Crystal, Space group, Functional, Result
PtCu12Au3, "P4/mmm, no. 123", r²SCAN, elastic constant (C11) 216 GPa; elastic constant (C12) 143 GPa; elastic constant (C13) 147 GPa; elastic constant (C33) 213 GPa; elastic constant (C44) 87.7 GPa; elastic constant (C66) 80.8 GPa
TaHS2, "R3m, no. 160", r2SCAN + SOC, valence spin splitting 3 meV; conduction spin splitting 180 meV
TiVMo4, "P4/mmm, no. 123", r²SCAN, mean Bader charge (Ti) 1.13 e; mean Bader charge (V) 0.68 e; mean Bader charge (Mo) -0.45 e
ScZrZn2Ga2, "P-3m1, no. 164", r²SCAN, permittivity at 633 nm (ε1) 3.5; permittivity at 633 nm (ε2) 18
CrCo2Rh, "I-4m2, no. 119", r²SCAN, site moments (Cr) -2.81 μB; site moments (Rh) 0.53 μB
Fe9Ti3O16, "P-1, no. 2", HSE, calculated least direct gap 1.68 eV
Mg8Rh2Bi3, "Cmmm, no. 65", r²SCAN, permittivity at 633 nm (ε1) -2.4; permittivity at 633 nm (ε2) 21
Sr2Pd3Zn6, "P-62m, no. 189", r²SCAN, bulk modulus 62 GPa